Simulation summary

Mo2SSe3 (P3m1), Sb dopant on a S site (site 2 of 2), 1 in every 6 substituted by SevenNet-l3i5+D3(BJ) (machine-learned potential) → substitution energy 1.68 eV
MnVP2 (Pmn21), (010) surface, 15.8 Å film by PBEsol (remark: doubtful) → calculated band gap 0.00 eV
WMoS3Se (Pm), P dopant on a Se site (next to 2 Mo and 1 W), 1 in every 4 substituted by PBE+D3(BJ) → substitution energy 1.27 eV
PtPdSi (I-4m2), neutral Pd on the Si site, calculated in a cell of 24 atoms by PBE → density of states within about 0.4 eV of the Fermi level 0.382 states/eV per atom
RhCuAl4 (I422), (100) facet, 12.0 Å thick by PBE → density of states within about 0.2 eV of the Fermi level 0.428 states/eV per atom
TlVO3 (Pbcm), (010) surface, 16.4 Å film by AM05 (remark: doubtful: it includes the strain energy of another functional's geometry) → surface energy 0.19 J/m²
NaLi2TlTe3 (P4/mmm) by LDA (remark: doubtful: it includes the strain energy of another functional's geometry) → energy of mixing from Li3TlTe3 and Na3TlTe3 in the Pm-3m structure 4.332 meV/atom
rhombohedral BiI3, two-dimensional structure, thickness of 3 layers by LDA → electron affinity 4.19 eV
CoCuSn (P63/mmc), (11-20) facet, 6.4 Å thick by PBEsol → work function 4.60 eV
Li2HfN2 (P-3m1), (10-11) facet, 5.0 Å thick by PBE0@PBE → electron affinity 0.83 eV
H4MnO2Br2 (C2/m) by optB86b-vdW (remark: not the ground state) → largest spin moment on one atom 4.436 μB
wurtzite GaP, (10-10) facet, 16.6 Å thick by PBEsol+SOC → ionization potential 5.22 eV [lab value: GaP (F-43m): ionisation energy = 5.86 eV]
ε-InSe (P-6m2), sheet, 3 layers by PBE+D3(BJ) → cleavage energy 0.31 J/m²
Cu2NF (P-4m2) by PBE → density of states within about 0.4 eV of the Fermi level 0.347 states/eV per atom
SiGe (Cm), neutral Ge vacancy (site 1 of 5), 30-atom cell by PBEsol → mean outward shift of the defect site's first shell of neighbours -0.366 Å, largest shift of a host atom 0.411 Å
ZrSn3S8 (P2/m), two-dimensional structure, 1L by LDA → cleavage energy 0.29 J/m²